DFT results

Q: What does DFT (PBE) give for Os5Ta3B2 (P4/mbm)?
A: The heat of formation is -0.41 eV per atom.

Q: What does r2SCANh give for FrSrSb (P4/nmm)?
A: The heat of formation is -1.00 eV per atom.